1. N_O in amorphous In-Ga-Zn-O (In:Ga:Zn = 3:1:1), avg. over sites: HISS (remark: a learned potential made the glass; not checked against measurements, and a related check on crystals missed) energy of reaction of ½N2 with the oxygen vacancy of charge 0 to give a filled site of charge -1 (Fermi level at the bottom of the conduction band, negative if energetically favourable) 0.16 eV